DFT results

MACE-MPA-0 (machine-learned potential) run on CaSrTi2O6 in Pmm2, +0.75% [100] uniaxial strain finished: V/N = 12 Å³ per atom